Compound; Symmetry; Method; Result
Ti3Ni4Sb4; I-42m; r2SCAN meta-GGA; "average Bader volume of Ti 10.7 Å^3; average Bader volume of Ni 15.9 Å^3; average Bader volume of Sb 26.2 Å^3"
BaPt2In; R-3m; r2SCAN meta-GGA; "reflectivity at 450 nm 39 %; reflectivity at 550 nm 52 %; reflectivity at 633 nm 51 %; reflectivity at 650 nm 52 %"
CaCoF4; I41/a; r2SCAN+U; "avg. Bader charge (Ca) 1.70 e; avg. Bader charge (Co) 1.54 e; avg. Bader charge (F) -0.81 e"
Cs3ThBr7; Cm; r2SCAN+rVV10; cell volume per atom 43.0 A^3/atom
MnCuAu2; Fm-3m; r2SCAN meta-GGA; calculated SOC-corrected band gap 0.00 eV
Yb2CuGe6; C2/m; r2SCAN meta-GGA; cell volume per atom 19.3 A^3/atom
Si2HI; P21; HSE06 hybrid DFT; calculated VBM–CBM gap 1.84 eV
Y3Mg3CuZnAl; P-6; r2SCAN meta-GGA; (ρλ)_max (worst transport axis) 59.7 ×10⁻¹⁶ Ω m²